Simulation summary

Q: What does r2SCAN meta-GGA give for indium monophosphide (InP) [F$\bar{4}$3m] (under (110)[1$\bar{1}$0] shear, all other stress components relaxed)?
A: The strain along the plane normal under 42% shear is -9.3 %, the strain along the plane normal under 45.5% shear is -10.6 %, the strain along the plane normal under 49% shear is -11.8 %, the strain along the plane normal under 52.5% shear is -12.9 % and the strain along the plane normal under 56% shear is -13.5 %.